Calculated properties

Li4Ti5O12 (lithium titanium oxide) (C2/c), Ga dopant on a Ti site (Ga_Ti) (site 1 of 3), 1 in 10 by DFT-r2SCAN => unit cell dimension a 8.354 Å, lattice parameter b 8.335 Å, lattice parameter c 13.20 Å, mean dopant–neighbour distance over the 6 closest atoms 1.991 Å, per-atom volume change ΔV/V0 0.218 %
BaNiGa3 (I4mm), (100) surface, 4.4 Å film by r²SCAN+rVV10 => average DOS within approximately ±0.2 eV of the Fermi level 0.838 states/eV per atom
ScFe4As2 (scandium iron arsenide) (P4_2/mnm), (1 0 0)-oriented surface, 6.9 Å film by PBEsol+DMFT => theoretical bandgap energy 0.0 eV
Ta-Ag compound Ta8Ag (I4/mmm) by MS-PBEl => average DOS within approximately ±0.2 eV of the Fermi level 0.864 states/eV per atom
Hf2Zr2VS10 (hafnium zirconium vanadium sulfide) (C2/m), Ga dopant on a Zr site (Ga_Zr), 1 in 4 by r²SCAN+D3(BJ) => M_tot per cell 1 μB, max. atomic spin moment ms 0.964 μB
ScAsS3 (Pnma) by mBEEF => theoretical widest gap in the density of states around EF 1.178 eV, theoretical energy gap between occupied and unoccupied states 1.178 eV
Hf3Zr2S5Se5 (P3m1) by DD-RSH-CAM => theoretical widest gap in the density of states around EF 1.345 eV, theoretical energy gap between occupied and unoccupied states 1.345 eV
Al4N2PAs (P3m1), C dopant on an As site (C_As), 1 in 4 by DFT-PBEsol => substitution energy -0.6 eV
PtCu6 (R-3m), (10-11) surface, 6.9 Å film by r²SCAN+D3(BJ) => γ_surf 2.3 J/m2
TlCdSbBr6 (P312) by DFT-PBEsol => reciprocal of the direction-averaged inverse hole effective mass 1.872 m0, VRH shear modulus G 5.34 GPa, VRH-averaged elastic modulus E 14.41 GPa, second-order elastic constant C11 29.83 GPa, second-order elastic constant C12 17.71 GPa
Nb-Zn-Ga compound NbZnGa (P4/nmm), (1 0 0)-oriented surface, 9.2 Å film by r²SCAN+SOC => γ_surf 2.1 J/m2
Cd5ZnS2Se4 (Cm), neutral S vacancy (site 1 of 2), 36-atom cell by TASK => theoretical widest gap in the density of states around EF 2.646 eV, theoretical energy gap between occupied and unoccupied states 2.646 eV
Hf-Co-Ni-Al compound Hf3CoNi2Al3 (P-62m) by HISS => average DOS within approximately ±0.4 eV of the Fermi level 0.395 states/eV per atom
CuGaGe (F-43m), (110) surface, 4.1 Å film by r²SCAN+SOC => workfunction 4.5 eV
Ag-Al compound AgAl (P4/mmm), (1 0 0)-oriented surface, 12.8 Å film by rMS-RPBEl => average DOS within approximately ±0.2 eV of the Fermi level 0.318 states/eV per atom
Mg-Sc-Ni compound MgScNi (P4/mmm), (1 1 0)-oriented surface, 4.5 Å film by TASK => workfunction 3.2 eV
Ti-Nb-V compound TiNbV4 (F-43m), Ta dopant on a Nb site (Ta_Nb), 1 in 4 by DFT-HSE06 => substitution energy -0.2 eV
V-Mo compound VMo (P4/nmm) by MACE-MPA-0 (machine-learned potential) => V/N 15 Å³ per atom
Al2Ga2PAs2Sb (P1) by mTASK (remark: doubtful) => effective mass of electrons 0.33 m0
Ga2SnI6 (gallium tin iodide) (R3), two-dimensional (2D) nanosheet, 4 layers by HISS (remark: doubtful) => effective mass of electrons 0.65 m0
VS2 (vanadium sulfide) (Cmce), two-dimensional (2D) nanosheet, 2 layers by r²SCAN+D3(BJ) => cleaving energy 0.5 J/m2
KSr2RuO5 (potassium strontium ruthenium oxide) (Immm), (0 1 0)-oriented surface, 12.2 Å film by DFT-PBEsol (remark: not the ground state) => workfunction 4.1 eV
ilmenite-type ZnSiO3 (R-3), Ru dopant on a Si site (Ru_Si), 1 in 8 by DFT-HSE06 => theoretical energy gap between occupied and unoccupied states 2.358 eV, M_tot per cell 2 μB, max. atomic spin moment ms 1.331 μB
Ru4Pt (P63/mmc) by vdW-DF => average DOS within approximately ±0.4 eV of the Fermi level 0.970 states/eV per atom
Y2Ir4Ge3Si (P-4m2), neutral Ir vacancy (V_Ir) (site 1 of 3), 30-atom cell by r²SCAN+SOC => average DOS within approximately ±0.4 eV of the Fermi level 0.467 states/eV per atom
Ca2PdCuP2 (calcium palladium copper phosphide) (P-6m2) by DFT-r2SCAN => unit cell dimension a 4.035 Å, lattice parameter c 8.173 Å
Pt-In-Ga compound Pt3In8Ga (Pm-3m), (1 1 1)-oriented surface, 3.7 Å film by r²SCAN+SOC (remark: doubtful: it includes the strain energy of another functional's geometry) => γ_surf 0.7 J/m2
Pt2SnSi2 (platinum tin silicide) (P6_3/mmc), Al dopant on a Sn site (Al_Sn), 1 in 8 by DFT-PBEsol => substitution energy -0.6 eV
Rh-Ni-Al compound RhNi3Al4 (P4/mmm) by BLYP (remark: doubtful: it includes the strain energy of another functional's geometry) => formation energy from the elements -0.7 eV per atom
UO2Br (Cmcm), two-dimensional (2D) nanosheet, 1 layer by LDA+U+SOC (remark: doubtful) => ionisation energy 7.6 eV
Mo4GaGeC2 (P-6m2), Sb dopant on a Ge site (Sb_Ge), 1 in 4 by r²SCAN+SOC (remark: doubtful: it includes the strain energy of another functional's geometry) => substitution energy 0.9 eV
Hf4NbMoC2N4 (P1) by DFT-r2SCAN => formation energy from the elements -1.2 eV per atom